First-principles data

* Ba3Sc4O9 in R-3m, no. 166: the Wannier-Mott model (on r²SCAN's masses and permittivity) binding energy of the exciton by the Wannier-Mott model 0.370 eV, radius of the exciton by the Wannier-Mott model 4.5 Å
* FeB2 (iron diboride) in Pnma, no. 62: the Wannier-Mott model (on r²SCAN's masses and permittivity) binding energy of the exciton by the Wannier-Mott model 0.006 eV, radius of the exciton by the Wannier-Mott model 39.6 Å
* K2In2Te3 in C2/m, no. 12: the Wannier-Mott model (on r²SCAN's masses and permittivity) binding energy of the exciton by the Wannier-Mott model 0.065 eV, radius of the exciton by the Wannier-Mott model 18.5 Å
* PrGeO in R-3m, no. 166: the Wannier-Mott model (on r²SCAN's masses and permittivity) binding energy of the exciton by the Wannier-Mott model 0.0124 eV, radius of the exciton by the Wannier-Mott model 53.9 Å